Computed values

At the DFT (r2SCAN) level, substitutional As on an In site near the HfO2/InAs(001) interface with In-terminated InAs (0.1 Å into the amorphous HfO2 from interface 2, the lower cation-terminated (001) face of InAs against HfO2, at a site bonded to 2 As + 3 O) (remark: one site in one model; shallow levels aren't counted; includes a wider rearrangement of the stack) shows a stable charge state for EF from EV to EC in InAs of 0.00 e.